DFT results

With PBE0-D3(BJ), we obtain for the gas-phase reaction AlBr3 → AlBr2 + Br an Al-L bond length in the reactant (L = leaving ligand, bound through Br) of 2.225 Å, a cumulative Wiberg-Mayer bond order of the leaving ligand to the remaining fragment of 1.03, a relaxed force constant of the bond that breaks of 229 N/m, a Σq_Bader over the atoms of the leaving ligand, reactant state of -0.77 e and a ΔE_elec for dissociation into unrelaxed fragments of 413 kJ mol⁻¹.